Formula	Space group	Case	Functional	Result
Nb2Ni7	C2/m	vanadium at the Nb position, 12.5% V	r2SCAN+rVV10	density of states within about 0.4 eV of the Fermi level 0.884 states/eV per atom
Nb4CrFeB4	P4/m	-	GGA-PBEsol	density of states within about 0.4 eV of the Fermi level 0.430 states/eV per atom; spin polarisation near the Fermi level 19.08 %; highest zone-centre vibration of the computed cell 707.6 cm⁻¹; largest spin moment on one atom 1.681 μB; orbital moment of the most magnetic element 0.053 μB; energy of mixing from Nb2FeB2 and Nb2CrB2 in the P4/mbm structure -3.675 meV/atom
Y2CoNiSn	Pm	-	HSE	density of states within about 0.4 eV of the Fermi level 0.545 states/eV per atom
TaNb7C4	P-1	far pair	HSE	density of states within about 0.4 eV of the Fermi level 0.216 states/eV per atom
Y2Rh3Au	R-3m	Pd at the Au position, 1 in 4	r2SCAN+SOC	density of states within about 0.4 eV of the Fermi level 0.727 states/eV per atom
YCu3Ga2	Cmmm	Ag at the Cu position (8-fold site), 1 in 18	r²SCAN	density of states within about 0.4 eV of the Fermi level 0.350 states/eV per atom
A15 V3Au	-	Sc at the vanadium position, 1 in 24	r²SCAN	density of states within about 0.4 eV of the Fermi level 1.276 states/eV per atom
Ni3Sn-type Ni3In	-	-	mBEEF	density of states within about 0.4 eV of the Fermi level 0.682 states/eV per atom; spin polarisation near the Fermi level -41.55 %; largest spin moment on one atom 0.428 μB
RuAl5	I4/mcm	-	r²SCAN	density of states within about 0.4 eV of the Fermi level 0.419 states/eV per atom
Y2Pd5Cu5	Pmmm	-	r2SCAN+rVV10	density of states within about 0.4 eV of the Fermi level 0.306 states/eV per atom
Ru2FeAl	R-3m	Cu at the Fe position, 1 in 8	GGA-PBEsol	density of states within about 0.4 eV of the Fermi level 0.749 states/eV per atom; spin polarisation near the Fermi level 6.19 %; net spin moment of the cell 3.414 μB; largest spin moment on one atom 2.746 μB
FeSi-type PdAl	-	As at the Al position, 1 in 16	HSE	density of states within about 0.4 eV of the Fermi level 0.143 states/eV per atom